First-principles data

According to LAK on r²SCAN geometries, a Zn atom (bonded to 4 O at 1.91 to 2.05 Å) in a-InGaZnO₄ (low density, 4.75 g/cc) (pristine, quenched model 2) (remark: such values missed their lab check; a learned potential made the glass) has a zinc-67 quadrupolar coupling C_Q of -18.6 MHz.